| compound | space group | case | functional | electron affinity [eV] | experiment |
|---|---|---|---|---|---|
| (010)-oriented monoclinic Al5InP3As3 surface | #8 | 17.9 Å film | PBEsol | 4.46 | - |
| rock-salt PbSe | Fm-3m | (110) surface, 8.6 Å film | PBEsol | 3.74 | PbSe (Fm-3m): electron affinity = 4.2 eV |